Simulation summary

Na2MnN2 (Ibam) / r2SCAN meta-GGA / highest magnetic moment on any atom: 1.70 μ_B / magnetization: 0.00 T / energy by which FM order is favored over the best competing order: -316 meV per magnetic atom
LaMnAlO4 (P3) / r2SCAN+U / D_calc: 6.12 g/cm^3 / formation energy ΔEcp relative to the most competing phases: 44 meV/atom
ZnMn4O5 (I-4) / HSE06 hybrid DFT / formation energy: -1.83 eV/atom
Co4B2H (I-42m) / r2SCAN meta-GGA / modulus of rigidity: 120 GPa / modulus of elasticity: 313 GPa
ZrV2O5 (C2/c) / r2SCAN+U / D_calc: 5.10 g/cm^3 / formation energy ΔEcp relative to the most competing phases: 61 meV/atom
Mn4Fe3S7 (Pmmn) / DFT (PBEsol) / K0: 22 GPa
K2RuNb3O11 (P1) / r2SCAN meta-GGA / modulus of rigidity: 77 GPa / modulus of elasticity: 198 GPa
RhGeAs (Pmn21), spin polarisation off / r2SCAN meta-GGA / D_calc: 8.20 g/cm^3 / E_coh: 4.49 eV/atom / density of states at the Fermi energy: 0.225 per eV per atom
LaCo4Ru (Cmmm), (130) surface / DFT (PBEsol) / specific surface energy: 1.94 J/m2
Sr3La2Sb4 (P63/mmc) / r2SCAN meta-GGA / D_calc: 4.82 g/cm^3 / formation energy ΔEcp relative to the most competing phases: 202 meV/atom / E_coh: 3.80 eV/atom
Tc4Os3Al (C2/m) / r2SCAN meta-GGA / magnetic moment: 0.00 μ_B/atom
ScHg2Sn (P4/mmm) / r2SCAN+rVV10 / computed E_gap: 0.00 eV